DFT results

- a free-standing (101) film of 8 cation layers cut from polar orthorhombic (Pca21) ZrO2, polar axis c, 1×2 cell, with 1 × (F⁻ added on the positive face and O replaced by F on the negative face) per 74 Å² cell: r²SCAN+rVV10 (remark: not checked against measurements; includes the effect of the field from its faces' net charge) excess energy per surface area (mean of both faces, relative to the crystal and free HF and H2O at 0 K) 1.612 J/m², energy relative to the bulk monoclinic (P21/c) phase and free HF and H2O at 0 K 501.1 meV per cation, energy change from the bare film (per pair of charges put on the faces, taking up HF and giving off H2O, negative if favorable) -4.918 eV
- a free-standing (112) film of 8 cation layers cut from tetragonal (P42/nmc) HfO2, indexed on a 3.6 × 3.6 × 5.2 Å cell, with 3 NH3 taken up on each face per 36 Å² cell: one-shot HSE06 on r²SCAN+rVV10 orbitals and geometries (remark: not checked against measurements; the film left that phase as it relaxed, and what it became depends on the search) excess energy per surface area (mean of both faces, relative to the crystal and free NH3 at 0 K) 0.058 J/m², energy relative to the bulk monoclinic (P21/c) phase and free NH3 at 0 K 171.9 meV per cation, energy change from the bare film (per NH3 taken up, negative if favorable) -1.237 eV
- vacuum-separated Hf0.5Zr0.5O2 (101) slab containing 2 cation planes and constructed from the tetragonal structure (space group P42/nmc), indexed on a 3.6 × 3.6 × 5.2 Å cell, Hf and Zr in alternate planes, in-plane lattice relaxed, with areas as cut, bare: PBEsol on r²SCAN+rVV10 geometries (remark: not checked against measurements; the film left that phase as it relaxed, and what it became depends on the search) excess energy per surface area (mean of both faces, relative to the crystal) 0.793 J/m², energy relative to the bulk monoclinic (P21/c) phase 664.6 meV per cation, magnitude of the difference between its faces' vacuum levels 0.00 eV